DFT results

At the mBEEF level, a neutral Cd monovacancy (V_Cd) (site 2 of 3) in trigonal MgCd3Se4 (No. 156) (32-atom cell) (remark: doubtful) shows a net spin moment of the cell of 1.998 μB.